{"formula": "39R-SiC", "sg": "R3m", "case": "-3% biaxial strain in the (11-20) plane", "xc": "EDIP (force field)", "E(ε) − E(0) [meV per atom]": 28.86, "mean biaxial stress (tension positive) [GPa]": -14.97}
{"formula": "Sc3YAl2N6", "sg": "Cm", "xc": "PBEsol", "volume per atom [Å³/atom]": 13.0}
{"formula": "GeSi3O8", "sg": "C2/m", "case": "-2.4% biaxial strain in the (001) plane", "xc": "PBEsol", "first-shell O bond distance (max.) [Å]": 1.903, "strain component in the direction normal to (001) [%]": 2.392}
{"formula": "IrV3O6", "sg": "R3m", "case": "-3% biaxial strain in the (0001) plane", "xc": "PET-OMAD-S (machine-learned potential)", "E(ε) − E(0) [meV per atom]": 19.98, "mean biaxial stress (tension positive) [GPa]": -4.659}
{"formula": "PbCd2S2Se", "sg": "P3m1", "xc": "PET-MAD-S 1.6 (machine-learned potential)", "remark": "without LO-TO splitting", "ω_max(Γ) [cm-1]": 286}
{"formula": "ZrTiTa4Si12", "sg": "P2", "xc": "RPBE", "electronic density of states near the Fermi level (within about 0.4 eV) [states/eV per atom]": 0.259}
{"formula": "Pb4SnTe5", "sg": "C2/m", "case": "+0.5% biaxial strain in the (100) plane", "xc": "GFN1-xTB (tight binding)", "volume per atom [Å³/atom]": 29.1}
{"formula": "Li8HfO6", "sg": "R-3", "case": "+2% biaxial strain in the (0001) plane", "xc": "PBE", "volume per atom [Å³/atom]": 9.2}